According to PBE+D3(BJ), a neutral Zn vacancy (site 3 of 3) in 6H-ZnS (P63mc) (36-atom cell) has a net spin magnetisation per cell of 0.029 μ_B and a largest single-site spin moment (m_max) of 0.005 μ_B.

At the r2SCANh level, a neutral Fᵢ center in tetragonal ordered Hf₀.₅Ti₀.₅O₂ (P4̄2₁m) (24-atom supercell) (remark: doubtful) shows a net spin magnetisation per cell of 0.000 μ_B and a largest single-site spin moment (m_max) of 0.000 μ_B.

At the r²SCAN level, Ge substituting for P (site 1 of 2) in Al5P2As2Sb (Imm2) (1 in 6) (remark: doubtful) shows a net spin magnetisation per cell of 0.500 μ_B and a largest single-site spin moment (m_max) of 0.064 μ_B.

At the r2SCAN+D3(BJ) level, a neutral V_{P} center (4-fold site) in rhombohedral KCd₄P₃ (R3̄m) (32-atom supercell at -3% (0001) epitaxial strain) (remark: doubtful) shows a net spin magnetisation per cell of 0.333 μ_B and a largest single-site spin moment (m_max) of 0.016 μ_B.

At the PBE+D4 level, Sb substituting for Se (3-fold site) in a sheet of Bi2Se3 (8.33% Sb) (remark: doubtful) shows a net spin magnetisation per cell of 0.152 μ_B and a largest single-site spin moment (m_max) of 0.021 μ_B.

According to LDA, an In_{Sn} center (site 2 of 2) in trigonal Zr₂Sn₂S₇Se (P3m1) (1 in every 6 substituted) (remark: doubtful: the moment doesn't fit the electron count, so bands are partly filled on this k-mesh) has a net spin magnetisation per cell of 0.844 μ_B and a largest single-site spin moment (m_max) of 0.124 μ_B.

At the optB86b-vdW level, an O_{F} center in alpha-quartz BeF₂ (1 in every 18 substituted) shows a net spin magnetisation per cell of 1 μ_B and a largest single-site spin moment (m_max) of 0.718 μ_B.

At the GGA-PBE level, a neutral Ta_{Sc} center in tetragonal ScTaO₄ (I4₁md) (36-atom supercell) (remark: doubtful: the moment doesn't fit the electron count, so bands are partly filled on this k-mesh) shows a net spin magnetisation per cell of 1.685 μ_B and a largest single-site spin moment (m_max) of 0.380 μ_B.

According to r2SCAN+rVV10, a C_{N} center (site 4 of 4) in α-Ge₃N₄ (1 in every 16 substituted) has a net spin magnetisation per cell of 1 μ_B and a largest single-site spin moment (m_max) of 0.423 μ_B.

At the GGA-PBEsol level, a neutral V_{Ag} center in hexagonal LaAgO₂ (P6₃/mmc) (32-atom supercell) (remark: doubtful) shows a net spin magnetisation per cell of 0.000 μ_B and a largest single-site spin moment (m_max) of 0.000 μ_B.

At the WC level, a Ga_{Cd} center in orthorhombic CaCdSSe (Pmm2) (25% Ga doping) (remark: doubtful) shows a net spin magnetisation per cell of 0.178 μ_B and a largest single-site spin moment (m_max) of 0.029 μ_B.

According to GGA-PBE, a neutral N vacancy (next to 1 Ge and 2 Si) in Ge3Si3N8 (R3) (28-atom cell) has a net spin magnetisation per cell of 1 μ_B and a largest single-site spin moment (m_max) of 0.088 μ_B.

At the GGA-PBE level, a P_{S} center (site 6 of 6) in trigonal Cd₂ZnS₃ (P3m1) (16.7% P doping) (remark: doubtful) shows a net spin magnetisation per cell of 0.176 μ_B and a largest single-site spin moment (m_max) of 0.057 μ_B.

At the PW91 level, a neutral V_{Ga} center in monoclinic ordered Sc₀.₆Ga₀.₄N (C2/m) (30-atom supercell) (remark: doubtful) shows a net spin magnetisation per cell of 0.371 μ_B and a largest single-site spin moment (m_max) of 0.091 μ_B.

At the r²SCAN level, a neutral Cuᵢ center in cubic ordered Na₀.₇₅Li₀.₂₅I (P4̄3m) (32-atom supercell) shows a net spin magnetisation per cell of 1 μ_B and a largest single-site spin moment (m_max) of 0.234 μ_B.

According to GGA-PBEsol, a neutral V_{Ge} center in tetragonal ZrGeO₄ (I4₁/a) (24-atom supercell) (remark: doubtful) has a net spin magnetisation per cell of 4 μ_B and a largest single-site spin moment (m_max) of 0.584 μ_B.